We ran r2SCAN on rhombohedral Ba3SiS2O3 in R3m, #160 and found that its median energy of optical transitions is 7.736 eV. We ran MGGAC on triclinic RuOs2P12 in P-1, #2 and found that its median energy of optical transitions is 5.093 eV.